DFT results

GaNiBaNa (#63), wavelength: 633, thickness: 10 | r²SCAN | mean absorption cross section per unit volume of a small sphere in water at wavelengths from 400 to 700 nm: 40.0 μm² per μm³ | mean absorption cross section per unit volume of a small sphere in water at wavelengths from 700 to 1350 nm: 9.2 μm² per μm³ | ⟨ε2^inter⟩ (λ = 800–2500 nm): 33.4
Sn4In24AgRh4 (#83), wavelength: 633, thickness: 10 | r²SCAN | mean absorption cross section per unit volume of a small sphere in water at wavelengths from 400 to 700 nm: 11.0 μm² per μm³ | mean absorption cross section per unit volume of a small sphere in water at wavelengths from 700 to 1350 nm: 3.3 μm² per μm³ | ⟨ε2^inter⟩ (λ = 800–2500 nm): 63.6
PtPd4MgSe (#123), wavelength: 633, thickness: 10 | PBEsol | mean absorption cross section per unit volume of a small sphere in water at wavelengths from 400 to 700 nm: 16.8 μm² per μm³ | mean absorption cross section per unit volume of a small sphere in water at wavelengths from 700 to 1350 nm: 2.8 μm² per μm³ | ⟨ε2^inter⟩ (λ = 800–2500 nm): 53.1
ZrTe5 (#63) | r²SCAN+rVV10 | mean absorption cross section per unit volume of a small sphere in water at wavelengths from 400 to 700 nm: 16.5 μm² per μm³